{"compound": "MoC", "space_group": "#187", "system": "Au in solid solution, chemical potentials bounded by the elemental phases or spontaneous vacancy formation, competing compounds not considered", "method": "r2SCAN meta-GGA", "remark": "this method missed its lab check; this route is in doubt", "Mo-rich equilibrium activation enthalpy of diffusion via V_C, with its most stable site as the zero of energy [eV]": 7.21, "C-rich equilibrium activation enthalpy of diffusion via V_C, with its most stable site as the zero of energy [eV]": 8.49}
{"compound": "TaC", "space_group": "#225", "system": "Be in solid solution, chemical potentials bounded by the elemental phases or spontaneous vacancy formation, competing compounds not considered", "method": "optB86b-vdW on r2SCAN geometries", "remark": "the same calculation in r2SCAN missed its lab check", "Ta-rich equilibrium activation enthalpy of diffusion via V_C, with its most stable site as the zero of energy [eV]": 2.66, "C-rich equilibrium activation enthalpy of diffusion via V_C, with its most stable site as the zero of energy [eV]": 3.66}
{"compound": "ZrC", "space_group": "#225", "system": "Fe in solid solution, chemical potentials bounded by the elemental phases or spontaneous vacancy formation, competing compounds not considered", "method": "RPBE on r2SCAN geometries", "remark": "the same calculation in r2SCAN missed its lab check", "Zr-rich equilibrium activation enthalpy of diffusion via V_C, with its most stable site as the zero of energy [eV]": 2.07, "C-rich equilibrium activation enthalpy of diffusion via V_C, with its most stable site as the zero of energy [eV]": 4.70}